- bare Ir(111) following sulfur adsorption, 5.2 × 10¹⁴ cm⁻² S added, periodic surface cell, 0.76 nm² in area: r2SCAN+rVV10 (remark: this method missed its lab check on level shifts) WF 5.15 eV, Δφ vs. the unmodified surface -0.50 eV
- the gas-phase dissociative electron attachment e⁻ + Si2H5Cl → SiH2ClSiH2 + H⁻, parent molecule: chlorodisilane: r2SCAN-D4//ωB97X-D3(BJ) (remark: not checked against measurements) thermochemical onset at 0 K 2.89 eV
- c-C(C)CCHCHCH on Al3Sc(111) with mixed Al/Sc termination: optB88-vdW//rev-vdW-DF2 (remark: the same calculation in rev-vdW-DF2 missed its lab check) ΔE_form (ref. CH4(g) and H2(g)) 7.20 eV
- slab model of the orthorhombic Pca21 Hf0.5Zr0.5O2 (101) surface (free-standing, 8 cation layers), c as the polar axis, Hf and Zr alternating plane by plane, 2 O removed from each face of the 37 Å² slab cell with 2 F added for each one: r2SCAN+rVV10 (remark: not checked against measurements) bulk energy of the parent phase with respect to monoclinic P21/c bulk 38.7 meV per cation
- alpha-quartz silica, Be_i, in the most stable geometry along its diffusion pathway: HSE06 (remark: not checked against measurements) Ω_rel for q = +2 with EF at the valence-band maximum -3.8 Å3, V_rel (q = +2, EF = CBM) 29.8 Å3
- B4C (Cm), interstitial As, in the growth that favours it most, with chemical potentials relative to the elements of -0.51 eV for As: r2SCAN with HSE06 band edges (remark: a lower state may be missing; an unsure finite-size correction; the guest may have taken a host atom's site; not checked against measurements) formation energy (charge +3, Fermi level at VBM) 6.42 eV
- HfO2 in the polar orthorhombic phase (space group Pca2_1, No. 29) with uncompensated V_O on 1.56% of O sites, film orientation: (001), biaxial strain: -2%, cell: Hf32O63, single domain, long axis: 1, polarization direction (fluorite reference): 3: PBEsol (remark: not checked against measurements) elastic constant C11 454 GPa, elastic constant C22 401 GPa, elastic constant C33 409 GPa, elastic constant C23 148 GPa, elastic constant C13 144 GPa, elastic constant C12 201 GPa
- ZB indium phosphide, P_i, charge +2, spin 1/2, about C3v symmetry, nucleus: P with 3 P at 2.34 Å and 3 In at 2.91 Å, part of the defect and with the most spin: r2SCAN on HSE06 geometries (remark: this charge is never the stable one) integrated spin magnetization in the atom's Voronoi volume 0.480 electrons
- the gas-phase dissociative electron attachment e⁻ + SbMe2 → SbMe + CH3⁻: CCSD(T)//ωB97X-D3(BJ) (remark: not checked against measurements) thermochemical onset at 0 K 2.15 eV
- a single Ir adatom at a close-packed step of Ta(110): transition-state theory on PBEsol (remark: the same calculation in r2SCAN+rVV10 missed its lab check on barriers; the prefactor is assumed, and may be tenfold off) exchange rate per path for step descent at 25 °C 0.73 s⁻¹, exchange rate per path for step descent at 100 °C 210 s⁻¹, exchange rate per path for step descent at 250 °C 130000 s⁻¹, exchange rate per path for step descent at 400 °C 4.7e+06 s⁻¹
- surface-hydroxylated α-Al2O3(0001) with bridge-bonded OH at an areal density of 15.3 nm⁻², band of the antisymmetric Mo-F stretch of F bonded to Mo (mixed with the Mo-O stretch of OH bonded to Mo; bend of OH bonded to two Al; the higher in wavenumber of 2 such; one mode per cell) at the reacting site after the step O-MoF5* + H2O → O-MoF4(OH)* + HF (earlier: MoF6 binds at O-H and loses F as HF), computational cell 1.4 nm² in area: PBEsol (remark: such values missed their lab check in r2SCAN+rVV10; the product may have lower forms; less sure, as it couples to atoms that were held) harmonic frequency 669 1/cm
- the reaction Al(N(CH3)2)2(dmap)* → Al(N(CH3)2)2* + dmap* on Al/Ni-terminated NiAl(110), dmap: 1-dimethylamino-2-propoxide: harmonic transition-state theory on RPBE//rev-vdW-DF2 log10(k1/s⁻¹), forward step, T = 200 °C 2.0, log10(k1/s⁻¹), forward step, T = 300 °C 4.1, log10(k1/s⁻¹), forward step, T = 400 °C 5.6, log10 of the backward rate constant in site⁻¹ s⁻¹ at 300 °C and unit coverages 6.2, log₁₀ of the surface reaction probability per collision from the gas phase at 300 °C -15.5
- WCl6 on clean RuAl(110), coverage 1.00 per nm², reacted: split into WCl4 (on Al and Ru) and 2 × Cl (on Al and Ru), 2 W-Cl bonds opened: r2SCAN+rVV10 (remark: this method missed its lab check; other products may be lower) adsorption energy with surface reaction, referenced to the gas-phase molecule (exothermic negative) -6.42 eV
- perovskite CaTiO3 with 2 Y for Ti and 1 O vacancy in 8 formula units, lowest arrangement found, stress-free, space group P1, pseudocubic axes a ≤ b ≤ c, single domain at 0 K and fixed strain: PBEsol (remark: the same calculation in r2SCAN+rVV10 missed its lab check; the cell is polar, so this may be a frozen ferroelectric's response; r2SCAN+rVV10 overestimates undoped CaTiO3's permittivity) average static permittivity ⟨εs⟩ 33.3, εa(0) 45.3, static κ along the b axis 30.9, static permittivity parallel to the c axis 23.8
- bare Co(0001), ordered monolayer of the phosphonic acid C2H7O3P (R-PO(OH)2 → RPO3H* + ½ H2, R = ethyl), 3.17 molecules per nm², 1 per cell: r2SCAN+rVV10 on rev-vdW-DF2 geometries (remark: not checked against measurements) monolayer formation energy per molecule from the uncoated substrate and the vapor (negative values favorable) -1.84 eV, bare-substrate work function 5.10 eV
- isolated system of one neutral fluorine atom and one neutral chlorine atom, lowest potential curve found, separated-atom asymptote set to zero: scalar-relativistic PBE0 (remark: not checked against measurements) energy relative to the separated atoms at R = 0.35 Å 1005.2 eV, energy relative to the separated atoms at R = 0.4 Å 727.8 eV, energy relative to the separated atoms at R = 0.45 Å 546.9 eV, energy relative to the separated atoms at R = 0.5 Å 421.1 eV, energy relative to the separated atoms at R = 0.6 Å 243.1 eV, energy relative to the separated atoms at R = 0.7 Å 134.0 eV
- H-covered 2×2 AlN(0001) with adsorbed N adatoms, reaction SiH4(g) + H* → SiH3* + H2(g) (exchange with a surface group; the molecule's H atom bonds to the surface group's H atom, and the rest of the molecule stays on the surface) at a surface N adatom, slab model with a 1.00 nm² lateral cell: HSE06-D3(BJ)//r2SCAN+rVV10 (remark: not checked against measurements; the product isn't quite the equation's) energy of reaction from isolated reactants to adsorbed products, before any product desorbs 2.22 eV
- lone Mn atom on free-standing graphene with a N–O alternately co-doped double vacancy (4 rim atoms substituted): rev-vdW-DF2 on r2SCAN+rVV10 geometries (remark: the same calculation in r2SCAN+rVV10 missed its lab check) adsorption energy at the most stable site, relative to the isolated atom (positive = bound) 2.77 eV, saddle-point energy for permeation relative to the free atom -2.51 eV, relative energy of the deepest site (zero: adatom on pristine sheet) -2.57 eV, energy of the penetration transition state referenced to the adatom on the pristine sheet -2.31 eV
- the gas-phase dissociation Hf(SH)3⁻ (rearranged) → Hf(SH)2 + SH⁻: ωB97M-V//ωB97X-D3(BJ) (remark: not checked against measurements) energy of dissociation at 0 K 5.07 eV
- CH3_ads → CH2_ads + H_ads on aluminum-terminated Al3Ta(110): r2SCAN+rVV10//rev-vdW-DF2 (remark: not checked against measurements) ΔrE for separately adsorbed species 0.62 eV
- reaction chain-C6* → 2 CCC* on Ni/Si-terminated NiSi(111), chain-C6: a chain of bare carbon atoms: rev-vdW-DF2 (remark: not checked against measurements; the surface itself rearranges) ΔrE for separately adsorbed species -0.68 eV
- reaction Rh(C2H4)2(Cp)* → Rh(C2H4)(Cp)* + C2H4* on Si-terminated MnP-type RhSi(011) (axes b < a < c): harmonic transition-state theory on RPBE//rev-vdW-DF2 log10 of the backward rate constant in site⁻¹ s⁻¹ at 300 °C and unit coverages -2.6, log₁₀ of the surface reaction probability per collision from the gas phase at 300 °C -11.9
- GaCl2⁻ + AsH3 dissociation channel of gas-phase GaCl2(AsH3)⁻: ωB97M-V//ωB97X-D3(BJ) (remark: not checked against measurements) energy of dissociation at 0 K 0.16 eV
- peroxide defect formed by hole self-trapping (charge state +2) in amorphous In-Ga-Zn-O (In:Ga:Zn = 2:1:3): r2SCAN (remark: a learned potential made the glass; not checked against measurements, and a related check on crystals missed) site-to-site standard deviation of the +2/0 thermodynamic transition level (sites at the valence band edge) 0.13 eV, standard deviation among valence-band-edge sites of the +2/0 charge-state transition level referenced to the valence band maximum 0.14 eV